## yttrium iridium silicide (YIr2Si2) [I4/mmm, no. 139], (100) facet, 8.0 Å thick
r2SCAN meta-GGA results
work function: 4.44 eV

## Au2Pb intermetallic [Fd-3m, no. 227], Sb_Pb center, 1 in every 8 substituted
r2SCAN meta-GGA results
remark: doubtful
substitution energy: 0.26 eV